{"formula": "tetragonal PbSnCd2As4", "sg": "I-42m", "xc": "BEEF-vdW", "volume [A^3/atom]": 31.1}